Computed values

Q: What does PBEsol give for a neutral F vacancy in MgMnVP2O8F2 in P-1 (30-atom cell)?
A: The net μ_spin per cell is 13 μ_B and the maximum site-projected spin moment is 3.961 μ_B.

Q: What does PBEsol give for the point defect Ca_Na (site 2 of 2) in Na3Sn2F6Cl in No. 167 (1 in 6) (remark: doubtful: the cells may be in different spin or electronic states, so their differences needn't come from the stated change)?
A: The net μ_spin per cell is 0.500 μ_B and the maximum site-projected spin moment is 0.059 μ_B.